## α-RbN$_3$, Rb-site Ba (BaRb), 1 of 8 replaced
DFT-HSE06 results
remark: doubtful
net spin moment of the cell: 0.250 μB
largest spin moment on one atom: 0.018 μB

## NbIr, (101) thin film, around 9 angstroms thick, outermost niobium swapped out for manganese
DFT-PBEsol results
density of states within about 0.2 eV of the Fermi level: 0.895 states/eV per atom
spin polarisation near the Fermi level: -10.03 %
largest spin moment on one atom: 3.558 μB

## Zn$_3$CdSn$_4$As$_6$Sb$_2$ in P1
PET-MAD-S 1.6+D3(BJ) (machine-learned potential) results
bulk modulus: 55 GPa

## Cu$_2$Si in P$\bar{6}$2m, neutral Si vacancy (VSi) (site 2 of 2), 27-atom supercell
DFT-r2SCAN results
density of states within about 0.4 eV of the Fermi level: 0.269 states/eV per atom

## Sc$_2$Pt$_4$AlSi (010) surface in Amm2, slab thickness = 7.1 Å
DFT-HSE06 results
density of states within about 0.2 eV of the Fermi level: 0.325 states/eV per atom

## Ir$_3$RhIn$_4$ in I4/mmm
MS-PBEl results
density of states within about 0.4 eV of the Fermi level: 0.477 states/eV per atom

## CaB$_2$N$_4$H$_{16}$ in C2/m, neutral B-on-N antisite (BN), 69-atom cell, chemical potentials of the pure elements
PET-OMat-S+D3(BJ) (machine-learned potential) results
defect formation energy: 0.42 eV

## GdAu$_2$Si$_2$ in I4/mmm
DFT-PBEsol results
lattice constant a: 4.232 Å
lattice constant c: 10.14 Å
density: 11.10 g/cm³
mean distance to the nearest neighbour: 2.571 Å
shortest distance between two atoms: 2.295 Å
experiment: a = 4.243 Å (ThCr2Si2 type, X-ray powder diffraction)